Computed values

| Compound | Symmetry | Theory | Result | experiment |
|---|---|---|---|---|
| tetragonal MgSc<sub>4</sub>Zr | P4/mmm | PET-MAD-S 1.6 (machine-learned potential) | elastic constant C44 38.72 GPa; Poisson's ratio (Hill average) 0.297; longitudinal speed of sound in a polycrystal 4.824 km/s; transverse speed of sound in a polycrystal 2.591 km/s; elastic Debye temperature 296.8 K | - |
| Ti3W4 | R-3m | PET-OMAD-S (machine-learned potential) | elastic constant C44 44.98 GPa; Poisson's ratio (Hill average) 0.386; longitudinal speed of sound in a polycrystal 4.433 km/s; transverse speed of sound in a polycrystal 1.908 km/s; elastic Debye temperature 256.4 K | - |
| trigonal Ba<sub>2</sub>SrS<sub>3</sub> | P-3m1 | PET-MAD-S 1.6 (machine-learned potential) | elastic constant C44 36.39 GPa; Poisson's ratio (Hill average) 0.244; longitudinal speed of sound in a polycrystal 4.615 km/s; transverse speed of sound in a polycrystal 2.686 km/s; elastic Debye temperature 281.7 K | - |
| tetragonal Cu<sub>2</sub>ZnHfS<sub>4</sub> | P-42m | r2SCAN | elastic constant C44 27.58 GPa; Poisson's ratio (Hill average) 0.371; longitudinal speed of sound in a polycrystal 4.596 km/s; transverse speed of sound in a polycrystal 2.082 km/s; elastic Debye temperature 258.5 K | - |
| tetragonal NbCuAl | I4mm | PET-OMat-S (machine-learned potential) | elastic constant C44 110.9 GPa; Poisson's ratio (Hill average) 0.288; longitudinal speed of sound in a polycrystal 6.026 km/s; transverse speed of sound in a polycrystal 3.287 km/s; elastic Debye temperature 442.7 K | - |
| WMn2Si | Cmmm | HSE06 | elastic constant C44 190.2 GPa; Poisson's ratio (Hill average) 0.242; longitudinal speed of sound in a polycrystal 6.955 km/s; transverse speed of sound in a polycrystal 4.060 km/s; elastic Debye temperature 588.6 K | - |
| Hf2SiGeO8 | I-4m2 | HSE06 | elastic constant C44 105.2 GPa; Poisson's ratio (Hill average) 0.301; longitudinal speed of sound in a polycrystal 7.162 km/s; transverse speed of sound in a polycrystal 3.818 km/s; elastic Debye temperature 569.9 K | - |
| hexagonal NbRuGe | P-6m2 | PET-MAD-S 1.6 (machine-learned potential) | elastic constant C44 45.37 GPa; Poisson's ratio (Hill average) 0.352; longitudinal speed of sound in a polycrystal 5.342 km/s; transverse speed of sound in a polycrystal 2.552 km/s; elastic Debye temperature 343.1 K | - |
| tetragonal Ca<sub>4</sub>Mg | P-42<sub>1</sub>c | SevenNet-l3i5 (machine-learned potential) | elastic constant C44 10.82 GPa; Poisson's ratio (Hill average) 0.233; longitudinal speed of sound in a polycrystal 4.416 km/s; transverse speed of sound in a polycrystal 2.607 km/s; elastic Debye temperature 251.8 K | - |
| tetragonal Mg<sub>2</sub>GePbP<sub>4</sub> | I-4 | r2SCAN | elastic constant C44 41.65 GPa; Poisson's ratio (Hill average) 0.294; longitudinal speed of sound in a polycrystal 5.128 km/s; transverse speed of sound in a polycrystal 2.768 km/s; elastic Debye temperature 318.3 K | - |
| tetragonal MoPt<sub>5</sub>Cu<sub>4</sub> | P4/mmm | EAM (force field) | elastic constant C44 76.82 GPa; Poisson's ratio (Hill average) 0.383; longitudinal speed of sound in a polycrystal 3.984 km/s; transverse speed of sound in a polycrystal 1.737 km/s; elastic Debye temperature 245.9 K | - |
| tetragonal HfPd<sub>4</sub>Zn<sub>5</sub> | P4/mmm | PET-MAD-S 1.6 (machine-learned potential) | elastic constant C44 80.67 GPa; Poisson's ratio (Hill average) 0.384 | - |
| rhombohedral Ta<sub>2</sub>AlC | R3m | SevenNet-l3i5 (machine-learned potential) | elastic constant C44 65.86 GPa; Poisson's ratio (Hill average) 0.339; longitudinal speed of sound in a polycrystal 4.798 km/s; transverse speed of sound in a polycrystal 2.368 km/s; elastic Debye temperature 324.1 K | Ta2AlC (211 MAX phase, P63/mmc): Poisson's ratio = 0.2, longitudinal speed of sound = 5350 m/s, or 5.35 km/s, transverse speed of sound = 3250 m/s, Debye temperature = 326 K (calorimetric) |
| rhombohedral CsBiSTe | R3m | r2SCAN | elastic constant C44 19.38 GPa; Poisson's ratio (Hill average) 0.275; longitudinal speed of sound in a polycrystal 3.061 km/s; transverse speed of sound in a polycrystal 1.706 km/s; elastic Debye temperature 171.7 K | - |
| tetragonal RbF<sub>2</sub> | I4/mmm | r2SCAN | elastic constant C44 7.59 GPa; Poisson's ratio (Hill average) 0.288; longitudinal speed of sound in a polycrystal 3.291 km/s; transverse speed of sound in a polycrystal 1.796 km/s; elastic Debye temperature 224.7 K | - |
| Pd2InGa | P4/mmm | PET-MAD-S 1.6 (machine-learned potential) | elastic constant C44 49.90 GPa; Poisson's ratio (Hill average) 0.385; longitudinal speed of sound in a polycrystal 3.984 km/s; transverse speed of sound in a polycrystal 1.723 km/s; elastic Debye temperature 230.0 K | - |
| tetragonal V<sub>5</sub>Mo<sub>3</sub> | P4/mmm | MACE-MPA-0 (machine-learned potential) | elastic constant C44 29.68 GPa; Poisson's ratio (Hill average) 0.398; longitudinal speed of sound in a polycrystal 6.253 km/s; transverse speed of sound in a polycrystal 2.579 km/s; elastic Debye temperature 357.8 K | - |
| YPdCd | P-62m | PET-MAD-S 1.6 (machine-learned potential) | elastic constant C44 39.23 GPa; highest zone-centre vibration of the computed cell 170.1 cm⁻¹; Poisson's ratio (Hill average) 0.359; longitudinal speed of sound in a polycrystal 3.733 km/s; transverse speed of sound in a polycrystal 1.751 km/s; elastic Debye temperature 210.7 K | - |
| tetragonal FeCoNi | P4/mmm | MACE-MPA-0 (machine-learned potential) | elastic constant C44 115.3 GPa; Poisson's ratio (Hill average) 0.309; longitudinal speed of sound in a polycrystal 5.768 km/s; transverse speed of sound in a polycrystal 3.035 km/s; elastic Debye temperature 450.3 K | FeCoNi (Fm-3m): Poisson's ratio = 0.35 (polycrystal) |
| hexagonal BaPt<sub>2</sub>Cu<sub>3</sub> | P6/mmm | PET-OMAD-S (machine-learned potential) | elastic constant C44 56.39 GPa; Poisson's ratio (Hill average) 0.330; longitudinal speed of sound in a polycrystal 3.788 km/s; transverse speed of sound in a polycrystal 1.909 km/s; elastic Debye temperature 245.8 K | - |
| trigonal Hf<sub>3</sub>ZrBi<sub>2</sub>As<sub>2</sub> | P3m1 | PET-OMat-S (machine-learned potential) | elastic constant C44 82.88 GPa; Poisson's ratio (Hill average) 0.294; longitudinal speed of sound in a polycrystal 3.953 km/s; transverse speed of sound in a polycrystal 2.136 km/s; elastic Debye temperature 249.7 K | - |
| tetragonal Hf<sub>2</sub>IrCo<sub>2</sub> | P4/mbm | PET-OMat-S (machine-learned potential) | elastic constant C44 69.60 GPa; Poisson's ratio (Hill average) 0.360; longitudinal speed of sound in a polycrystal 4.236 km/s; transverse speed of sound in a polycrystal 1.984 km/s; elastic Debye temperature 268.0 K | - |
| Mg2YPd4Al | R-3m | PET-OMAD-S (machine-learned potential) | elastic constant C44 25.97 GPa; Poisson's ratio (Hill average) 0.366; longitudinal speed of sound in a polycrystal 4.368 km/s; transverse speed of sound in a polycrystal 2.009 km/s; elastic Debye temperature 264.1 K | - |
| tetragonal Cs<sub>2</sub>Ca<sub>2</sub>AsSb | P4mm | PET-OMat-S (machine-learned potential) | elastic constant C44 6.10 GPa; Poisson's ratio (Hill average) 0.262; longitudinal speed of sound in a polycrystal 2.844 km/s; transverse speed of sound in a polycrystal 1.614 km/s; elastic Debye temperature 154.9 K | - |
| chalcopyrite silver aluminum disulfide | - | PBEsol | elastic constant C44 25.64 GPa; Poisson's ratio (Hill average) 0.370; longitudinal speed of sound in a polycrystal 5.073 km/s; transverse speed of sound in a polycrystal 2.301 km/s; elastic Debye temperature 281.4 K | - |
| trigonal ZrMoN<sub>2</sub> | P31m | PET-OMat-S+D3(BJ) (machine-learned potential) | elastic constant C44 152.6 GPa; Poisson's ratio (Hill average) 0.284; longitudinal speed of sound in a polycrystal 7.700 km/s; transverse speed of sound in a polycrystal 4.227 km/s; elastic Debye temperature 621.0 K | - |
| tetragonal Cd<sub>4</sub>MnS<sub>4</sub>Se | I-4 | MACE-MPA-0 (machine-learned potential) | elastic constant C44 21.48 GPa; Poisson's ratio (Hill average) 0.370; longitudinal speed of sound in a polycrystal 3.885 km/s; transverse speed of sound in a polycrystal 1.766 km/s; elastic Debye temperature 199.8 K | - |
| ScHfRuCo | P4mm | MACE-MPA-0 (machine-learned potential) | elastic constant C44 56.15 GPa; Poisson's ratio (Hill average) 0.285; longitudinal speed of sound in a polycrystal 4.957 km/s; transverse speed of sound in a polycrystal 2.716 km/s; elastic Debye temperature 356.0 K | - |
| trigonal Sr<sub>2</sub>CaO<sub>3</sub> | P-3m1 | rigid-ion Morse (force field) | elastic constant C44 65.93 GPa; Poisson's ratio (Hill average) 0.270; longitudinal speed of sound in a polycrystal 5.742 km/s; transverse speed of sound in a polycrystal 3.224 km/s; elastic Debye temperature 425.9 K | - |
| tetragonal CaPtAl | P4/nmm | MACE-MPA-0 (machine-learned potential) | elastic constant C44 39.57 GPa; Poisson's ratio (Hill average) 0.299; longitudinal speed of sound in a polycrystal 3.808 km/s; transverse speed of sound in a polycrystal 2.038 km/s; elastic Debye temperature 244.3 K | - |
| LiTaIrAl | F-43m | PBEsol | elastic constant C44 145.5 GPa; Poisson's ratio (Hill average) 0.265; longitudinal speed of sound in a polycrystal 5.286 km/s; transverse speed of sound in a polycrystal 2.989 km/s; elastic Debye temperature 408.4 K | - |
| tetragonal BaNiGa<sub>3</sub> | I4mm | SevenNet-l3i5 (machine-learned potential) | elastic constant C44 22.19 GPa; Poisson's ratio (Hill average) 0.333; longitudinal speed of sound in a polycrystal 3.623 km/s; transverse speed of sound in a polycrystal 1.812 km/s; elastic Debye temperature 218.3 K | - |